[r2SCAN on HSE06 geometries] wurtzite GaN in P63mc, Si on Ga's site next to a vacancy of Ga, charge +1, spin 3/2, about C1 symmetry, nucleus: Ga with 4 N at 1.93 to 1.94 Å, 1.93 Å from the atom with the most spin (remark: a state with opposed spins is lower; the ground state is unsure; the isotropic part lacks core polarization; in a test radical the isotropic part was over 25% off the all-electron value): isotropic hyperfine parameter a(⁶⁹Ga) = -36.8 MHz, Ga-69 dipolar hyperfine constant A_dip (A∥ = A_iso + 2A_dip) = -0.37 MHz